## amorphous mixed oxide of indium, gallium and zinc in the atomic proportions 2:3:1, O atom (neighbours Ga at 1.83 Å (which has 4 O), Ga at 1.84 Å (4 O), Zn at 2.35 Å (5 O), In at 2.37 Å (6 O)), quenched sample no. 1, free of defects
r²SCAN results
remark: not checked against measurements; a learned potential made the glass
O 1s BE shift (initial state only) vs. mean O BE of the defect-free film: 0.06 eV

## Mg2Ir5SiB2 (space group P4/mbm, #127), r2SCAN-relaxed structure
HSE results
ρ₀λ product along a (constant mean free path approximation): 37.1 ×10⁻¹⁶ Ω m²
(ρ₀λ)_c, constant mean free path: 16.7 ×10⁻¹⁶ Ω m²
ratio λ/⟨σ⟩ of mean free path to direction-averaged conductivity (constant λ): 26.3 ×10⁻¹⁶ Ω m²